Simulation summary

Mg3HgO4 (space group P-6m2) was studied in PBEsol, where its bulk modulus equals 116 GPa.
CsCl-type TlLi was studied in PBEsol, where its bulk modulus equals 33 GPa.